Task: estimate the HSE06 fit to orders result for FeIn(BO3)2 (space group R-3, #148) (transition: Néel).
Answer: Weiss temperature θ from exchange constants fitted to HSE06 spin-configuration energies -31 K

Q: What does HSE06 fit to orders give for Cs2Ni2CoSe4 (space group P-1) (transition: either)?
A: The Weiss temperature θ from exchange constants fitted to HSE06 spin-configuration energies is 8 K.

Task: estimate the HSE06 fit to orders result for CsCo3O6 (space group C2/m, #12) (transition: Néel).
Answer: Weiss temperature θ from exchange constants fitted to HSE06 spin-configuration energies -88 K

Task: estimate the HSE06 fit to orders result for Bi2NiO6 (space group P42/mnm, #136) (transition: Néel).
Answer: Weiss temperature θ from exchange constants fitted to HSE06 spin-configuration energies -31 K

Q: What does HSE06 fit to orders give for Mn3O4 (space group I41/amd) (transition: Néel)?
A: The Weiss temperature θ from exchange constants fitted to HSE06 spin-configuration energies is -368 K.
In experiments on it, the Curie-Weiss temperature is -564 K (hausmannite, approximate Curie-Weiss fit at high temperature).